## Ca2Au4Zn3Al (space group P-4m2)
r2SCAN results
spectral width of the hyperbolic regime: 0.00 eV
mean imaginary part of the interband dielectric function from 800 to 2500 nm: 53

## Ba2Pt2In (space group Immm)
r2SCAN results
spectral width of the hyperbolic regime: 0.00 eV
mean imaginary part of the interband dielectric function from 800 to 2500 nm: 25

## LaCu5Si3 (space group Cmcm)
r2SCAN results
spectral width of the hyperbolic regime: 0.00 eV
mean imaginary part of the interband dielectric function from 800 to 2500 nm: 40

## TaCu3Zn2 (space group P4/mmm)
r2SCAN results
spectral width of the hyperbolic regime: 0.00 eV
mean imaginary part of the interband dielectric function from 800 to 2500 nm: 46

## La2CuGa3 (space group P-6m2)
r2SCAN results
spectral width of the hyperbolic regime: 0.00 eV
mean imaginary part of the interband dielectric function from 800 to 2500 nm: 34

## La2ScRh3Ge4 (space group P-4m2)
r2SCAN results
spectral width of the hyperbolic regime: 0.00 eV
mean imaginary part of the interband dielectric function from 800 to 2500 nm: 32

## BaRhZn2 (space group R3m)
r2SCAN results
spectral width of the hyperbolic regime: 0.00 eV
mean imaginary part of the interband dielectric function from 800 to 2500 nm: 33

## La2PtZnIn (space group P21/m)
r2SCAN results
spectral width of the hyperbolic regime: 0.00 eV
mean imaginary part of the interband dielectric function from 800 to 2500 nm: 39

## CaIn2Ga4 (space group Cmcm)
r2SCAN results
spectral width of the hyperbolic regime: 0.13 eV
mean imaginary part of the interband dielectric function from 800 to 2500 nm: 30

## BaCa4Zn2 (space group Cmmm)
r2SCAN results
spectral width of the hyperbolic regime: 0.00 eV
mean imaginary part of the interband dielectric function from 800 to 2500 nm: 34

## Sc5N4 (space group R-3m)
r2SCAN results
spectral width of the hyperbolic regime: 0.00 eV
mean imaginary part of the interband dielectric function from 800 to 2500 nm: 19

## Ca4BiAsN (space group Cmcm)
r2SCAN+rVV10 results
spectral width of the hyperbolic regime: 0.13 eV
mean imaginary part of the interband dielectric function from 800 to 2500 nm: 9.9